DFT results

PBE run on rutile-type VF₂, neutral Va_F center, 24-atom cell finished: mean outward NN displacement Δr around the defect = -0.087 Å, maximum host-atom displacement = 0.112 Å
PBEsol run on Mg₃NF₃ (space group Pm3̄m), neutral Va_F center, 28-atom cell finished: mean outward NN displacement Δr around the defect = 0.010 Å, maximum host-atom displacement = 0.027 Å
PBE run on half-Heusler SnMnAu, neutral Sn_Mn center, 24-atom cell finished: mean outward NN displacement Δr around the defect = 0.049 Å, maximum host-atom displacement = 0.073 Å
PBEsol run on Sn2Si4C3Ge3 (space group Pmm2), neutral Si vacancy (next to 4 C), 24-atom cell (remark: doubtful: the cell, or its vacuum, may be too small for this result) finished: mean outward NN displacement Δr around the defect = 0.776 Å, maximum host-atom displacement = 1.129 Å
r2SCAN run on Pd6ZnPb (space group P4/mmm), neutral Pd vacancy (site 2 of 2), 32-atom cell finished: mean outward NN displacement Δr around the defect = -0.030 Å, maximum host-atom displacement = 0.105 Å
PBE run on GaAl2AsSb2 (space group P1), neutral Al vacancy (site 1 of 4), 24-atom cell finished: mean outward NN displacement Δr around the defect = -0.281 Å, maximum host-atom displacement = 0.364 Å
PBE run on GaIn₂N₃ (space group P3m1), neutral Va_N center (site 1 of 6), 36-atom cell finished: mean outward NN displacement Δr around the defect = -0.071 Å, maximum host-atom displacement = 0.126 Å
r2SCAN run on marcasite-type OsP2 (space group Pnnm), neutral P vacancy, 24-atom cell finished: mean outward NN displacement Δr around the defect = 0.172 Å, maximum host-atom displacement = 0.315 Å
PBE run on ordered W₀.₂₅Mo₀.₇₅N (space group P3̄m1), neutral Va_N center (next to 6 Mo), 32-atom cell finished: mean outward NN displacement Δr around the defect = -0.007 Å, maximum host-atom displacement = 0.074 Å
PBEsol run on beta-BeO, neutral Va_Be center, 32-atom cell finished: mean outward NN displacement Δr around the defect = 0.142 Å, maximum host-atom displacement = 0.170 Å
PBEsol run on ordered AlP₀.₅As₀.₅ (space group R3m), neutral Va_Al center (next to 1 As and 3 P), under -1% of biaxial strain in the (0001) plane ({111} on the underlying cubic axes), 28-atom cell finished: mean outward NN displacement Δr around the defect = -0.175 Å, maximum host-atom displacement = 0.347 Å
PBEsol run on CrZr₄N₅ (space group Immm), neutral Va_Zr center (site 2 of 2), 30-atom cell finished: mean outward NN displacement Δr around the defect = 0.072 Å, maximum host-atom displacement = 0.163 Å
r2SCAN run on ordered Ga₀.₅Al₀.₅As (space group P1), neutral Va_As center (site 4 of 4), 32-atom cell finished: mean outward NN displacement Δr around the defect = -0.255 Å, maximum host-atom displacement = 0.434 Å
PBEsol run on ordered Hf₀.₅Ti₀.₅O₂ (space group Pc), neutral Va_Ti center, 24-atom cell finished: mean outward NN displacement Δr around the defect = 0.160 Å, maximum host-atom displacement = 0.440 Å
rVV10 run on WNbSe₃Te (space group P3m1), neutral W_Se center (site 1 of 3), 24-atom cell finished: mean outward NN displacement Δr around the defect = -0.165 Å, maximum host-atom displacement = 0.166 Å
PBE run on ordered AlSb₀.₇₅As₀.₂₅ (space group P4̄3m), neutral Sb_Al center, 32-atom cell finished: mean outward NN displacement Δr around the defect = 0.264 Å, maximum host-atom displacement = 0.440 Å
PBEsol run on IrTi₅Hf₂Si₈ (space group Pm), neutral Va_Ti center (site 3 of 5), 32-atom cell finished: mean outward NN displacement Δr around the defect = -0.118 Å, maximum host-atom displacement = 0.233 Å
PBE run on MgAgAs-type PtTiGe, neutral Va_Ti center, 24-atom cell finished: mean outward NN displacement Δr around the defect = 0.004 Å, maximum host-atom displacement = 0.043 Å
PBE+D3(BJ) run on W4Se7Te (space group P3m1), neutral Se vacancy (site 7 of 7), 36-atom cell finished: mean outward NN displacement Δr around the defect = -0.120 Å, maximum host-atom displacement = 0.138 Å
r2SCAN+rVV10 run on ScGe2SbTe5 (space group P3m1), neutral Te vacancy (next to 3 Sb), 36-atom cell finished: mean outward NN displacement Δr around the defect = -0.128 Å, maximum host-atom displacement = 0.133 Å
PBEsol run on L12 AlFe3 (space group Pm-3m), neutral Fe-on-Al antisite, 32-atom cell finished: mean outward NN displacement Δr around the defect = -0.003 Å, maximum host-atom displacement = 0.003 Å
PBEsol run on Au₅Ag₃ (space group I4/mmm), neutral Va_Au center (next to 4 Ag and 8 Au), 32-atom cell finished: mean outward NN displacement Δr around the defect = -0.049 Å, maximum host-atom displacement = 0.090 Å
r2SCAN run on Ti3WC2 (space group Ima2), neutral Ti-on-W antisite, 24-atom cell finished: mean outward NN displacement Δr around the defect = 0.013 Å, maximum host-atom displacement = 0.049 Å
PBEsol run on SiO₂ (space group I4̄), neutral Va_O center (site 1 of 2), 36-atom cell finished: mean outward NN displacement Δr around the defect = -0.327 Å, maximum host-atom displacement = 0.575 Å
PBEsol run on Zn₂MgO₃ (space group I4̄m2), neutral Va_Zn center, 30-atom cell finished: mean outward NN displacement Δr around the defect = 0.227 Å, maximum host-atom displacement = 0.260 Å
LDA run on ordered Mg₀.₅Hg₀.₅Se (space group Cm), neutral Va_Hg center, under +2% of biaxial strain in the (10-10) plane ({211} on the underlying cubic axes), 36-atom cell finished: mean outward NN displacement Δr around the defect = -0.235 Å, maximum host-atom displacement = 0.319 Å
r2SCAN run on Al₆Cu₂Ru (space group P3̄m1), neutral Va_Ru center, 36-atom cell finished: mean outward NN displacement Δr around the defect = 0.014 Å, maximum host-atom displacement = 0.053 Å
PBEsol run on AlGaO₃ (space group R3c), neutral Va_Al center, 40-atom cell finished: mean outward NN displacement Δr around the defect = 0.163 Å, maximum host-atom displacement = 0.258 Å
PBE run on In₃PAs₂ (space group P3m1), neutral As_In center (next to 3 As and 1 P), 24-atom cell finished: mean outward NN displacement Δr around the defect = -0.040 Å, maximum host-atom displacement = 0.088 Å
PBE run on GaBaGeH (space group Cm), neutral Va_Ba center, under +4.5% of biaxial strain in the (11-20) plane, 32-atom cell finished: mean outward NN displacement Δr around the defect = -0.067 Å, maximum host-atom displacement = 0.143 Å
PBE run on ordered Mg₀.₈₇₅Zn₀.₁₂₅O (space group P2/m), neutral Va_Mg center (site 2 of 5), 32-atom cell finished: mean outward NN displacement Δr around the defect = 0.120 Å, maximum host-atom displacement = 0.149 Å
PBEsol run on ordered WGe₀.₇₅Si₁.₂₅ (space group Cm), neutral Va_Ge center (site 1 of 3), 36-atom cell finished: mean outward NN displacement Δr around the defect = -0.058 Å, maximum host-atom displacement = 0.225 Å